Computed values

When orthorhombic CsCuSeTe$_3$ in P2$_1$2$_1$2$_1$ is calculated with r2SCAN+rVV10, the bulk modulus B$_0$ is 18 GPa. When orthorhombic CuNiV$_2$ in Cmme is calculated with r²SCAN, the enthalpy of formation is -0.1 eV per atom. When monoclinic N$_3$SnSr$_2$Y in P2$_1$/m is calculated with r²SCAN, the net magnetization is 0.0 μ_B/atom. When cubic Co$_{12}$PtRh$_3$ in Im$\bar{3}$m is calculated with r²SCAN, the maximum local moment m$_{max}$ is 2.12 Bohr magnetons, the μ$_{0M}$ is 1.64 T, the absolute value of the spin polarization at E$_F$ is 59 % and the FM stabilisation energy against the most favourable competing order is 186 meV per magnetic atom. We ran PBEsol+DMFT at 600 K with a fixed double counting on LaFe2CAs in Cmcm (double counting: fixed, bands: pbesol, kelvin: 600) and found that its proportion of states on the magnetic ions at the poorer edge of the DMFT band gap, defined as 0 if the gap is absent or set by a broad band is 0.00 %. We ran r2SCAN+rVV10 on Co2IrO6 in P-31m and found that its enthalpy of formation is -0.9 eV per atom. When orthorhombic Ba$_3$Ca$_4$O$_{24}$Re$_8$Sr in Pmm2 is calculated with HSE06, the maximum local moment m$_{max}$ is 1.32 Bohr magnetons, the μ$_{0M}$ is 0.00 T and the FM stabilisation energy against the most favourable competing order is -392 meV per magnetic atom. We ran r²SCAN on the (0001) face of triclinic C$_{14}$CaS$_4$Ti$_2$ in P$\bar{1}$ and found that its surface energy per unit area is 0.0 J m⁻². When rhombohedral HfO$_3$Zn in R3c is calculated with r²SCAN, the net magnetization is 0.0 μ_B/atom. We ran r2SCAN+U on tetragonal ferrous oxide (FeO) in I$\bar{4}$m2 and found that its modulus of rigidity is 29 GPa and its Young's modulus of elasticity is 81 GPa. In experiments on FeO (wüstite, Fm-3m), the shear modulus is 47 GPa (298 K, polycrystalline average). We ran r²SCAN on rocksalt barium selenide in Fm$\bar{3}$m (spin polarisation off) and found that its enthalpy of formation is -2.4 eV per atom. Measurements on BaSe (Fm-3m) find a formation enthalpy of -89 kcal/mol (298.15 K). We ran r²SCAN on rhombohedral Hf$_{11}$N$_{12}$ in R$\bar{3}$m and found that its bulk modulus B$_0$ is 256 GPa. We ran HSE06 on cubic Cl$_6$CsMnTl in F$\bar{4}$3m and found that its calculated bandgap energy is 0.8 eV. We ran r2SCAN+rVV10 on monoclinic yttrium disulfide (YS$_2$) in P2$_1$/c and found that its density is 4.24 g/cm3 and its E$_{coh}$ per atom is 5.54 eV per atom. In the lab, YS2 (phase not stated) shows a density of 4.25 g/cm³. When tetragonal CrMoO$_6$Ti in P4$_2$nm is calculated with r2SCAN+U, the modulus of rigidity is 116 GPa and the Young's modulus of elasticity is 299 GPa. We ran PBEsol on monoclinic Al$_5$Be$_{20}$Mn$_3$Ni$_2$ in C2 and found that its maximum local moment m$_{max}$ is 1.29 Bohr magnetons, its μ$_{0M}$ is 0.17 T, its absolute value of the spin polarization at E$_F$ is 92 % and its FM stabilisation energy against the most favourable competing order is 38 meV per magnetic atom. We ran r²SCAN on monoclinic GeMnN$_5$Si$_2$ in C2/m and found that its calculated bandgap energy is 1.1 eV. When rhombohedral B$_8$CrMoTi$_2$ in R3m is calculated with r²SCAN, the modulus of rigidity is 248 GPa and the Young's modulus of elasticity is 566 GPa. We ran r2SCAN+rVV10 on BiSc3O6 in Pbcm and found that its enthalpy of formation is -3.2 eV per atom. When rhombohedral BaSb$_2$Te$_4$ in R$\bar{3}$m is calculated with HSEsol, the calculated lowest direct bandgap is 0.64 eV, the calculated electronic band gap E$_g$ with SOC included is 0.36 eV, the density is 6.16 g/cm3 and the energy relative to competing phases is 94 meV/atom. We ran r2SCAN+rVV10 on ε-bismuth trioxide (spin polarisation off) and found that its enthalpy of formation is -1.3 eV per atom. In experiments on Bi2O3 (monoclinic, P21/c), the formation enthalpy is -574 kJ/mol (298 K). When hexagonal Sc$_6$Si in P6$_3$/mmc is calculated with r²SCAN, the net magnetization is 0.7 μ_B/atom. We ran r²SCAN on monoclinic As$_2$CoFe in P2$_1$/m and found that its density is 8.16 g/cm3, its energy relative to competing phases is 100 meV/atom, its E$_{coh}$ per atom is 3.92 eV per atom and its DOS at E$_F$ is 0.40 per eV per atom. We ran r²SCAN on hexagonal Ge$_2$HfN$_5$Y in P$\bar{6}$m2 and found that its density is 6.62 g/cm3, its energy relative to competing phases is 300 meV/atom and its E$_{coh}$ per atom is 5.40 eV per atom. We ran r²SCAN on triclinic Ca$_3$GeLi$_5$N$_5$ in P1 and found that its net magnetization is 0.0 μ_B/atom. When orthorhombic O$_4$TcTi in Cmmm is calculated with r²SCAN, the cell volume per atom is 11 Å3/atom. When the (100) face of monoclinic Al$_3$O$_6$Rh in P2$_1$/c is calculated with r2SCAN+rVV10, the valence band maximum below the vacuum level is 5.5 eV. When CoOF in P21/m is calculated with r2SCAN+U+rVV10, the density is 5.15 g/cm3 and the energy relative to competing phases is 250 meV/atom. When hexagonal Cu$_4$O$_3$Zn in P6$_3$/mmc is calculated with r²SCAN, the net magnetization is 0.0 μ_B/atom. When tetragonal CN$_2$Ti$_2$V in I4/mmm is calculated with r²SCAN, the bulk modulus B$_0$ is 281 GPa. When rhombohedral Cr$_2$GeNiO$_6$ in R3 is calculated with r2SCAN+U, the bulk modulus B$_0$ is 228 GPa. When rhombohedral Co$_3$CrLi$_4$O$_8$ in R$\bar{3}$m is calculated with r2SCAN+U, the net magnetization is 0.0 μ_B/atom.